B1 SiC; PET-OMAD-S (machine-learned potential); ΔE relative to R3m: 657.5 meV atom⁻¹